initially clean Si(100)-p(2×2) (asymmetric dimers) with 10.2 Br/nm² added, recoil ejection of SiBr3 from the surface, outward momentum normal to the surface imparted to the entire SiBr<sub>3</sub> moiety, attached via 1 Si–Si bond with its Si lying 1.15 Å beneath the topmost atom, 1.18 nm² simulation cell, 0 K by r2SCAN molecular dynamics (remark: this method missed its lab check on differences between elements' cohesive energies; the threshold for a recoil of one of its atoms alone could be quite different) => recoil energy threshold 2.55 eV, recoil threshold in units of the frozen-atom removal energy 1.11
amorphous HfO<sub>2</sub> after 2.5 per nm² O-to-2 F replacements on the bare surface, recoil ejection of HfF from the surface, kick away from the surface along its normal, on HfF as a whole, 2 Hf-O and 2 Hf-F anchoring bonds, Hf 1.83 Å below the topmost atom, 1.19 nm² cell, 0 K by r2SCAN molecular dynamics (remark: not checked against measurements; it probably comes clear as an ion, and the cost of making it neutral is counted; may be off, as the trajectory didn't conserve energy well; a learned potential made the glass; the threshold for a recoil of one of its atoms alone could be quite different) => recoil energy threshold for removal of Hf as HfF<sub>3</sub>O 16.6 eV
(110)-oriented molybdenum with 7.2 × 10¹⁴ sulfur atoms/cm² added to its bare surface, recoil ejection of MoS from the surface, MoS with its shared ligands kicked outward normal to the surface, its Mo bonded to 10 surface Mo and 1 surface S atoms, its S atoms making 3 bonds to surface Mo, Mo 1.72 Å under the uppermost atom, 0.84 nm², 0 K by r2SCAN molecular dynamics (remark: this method missed its lab check on differences between elements' cohesive energies; it passes close to another atom; the threshold for a recoil of one of its atoms alone could be quite different) => recoil energy threshold 11.1 eV, recoil threshold in units of the frozen-atom removal energy 1.09